Simulation summary

Q: What does r2SCAN give for the (010) surface of Mg2InPN4 in Pmn21 (ending in Mg2N2 over PN, from the bulk band edges)?
A: The electron affinity is 2.30 eV.